Calculated properties

compound & system & functional & remark & Bader charge of the attacked Hf [e] & Bader charge of the leaving O [e] & Bader charge of the molecule's O [e] & Bader charge of the transferred H [e] \\
\hline
HfSiO$_4$ with an amorphous structure & reaction Hf-O + CH3OH → Hf-OCH3 + H-O of one molecule with one Hf-O bond, at the transition state of one 1.87-Å bond, selected as giving a low product energy, whose attacked Hf carries 6 O and whose leaving O carries 2 Hf set at 149° to the bond & r2SCAN+rVV10 & a learned potential made the glass; other bonds change too; the attacked bond doesn't fully break & 2.65 & -1.26 & -1.24 & 0.62 \\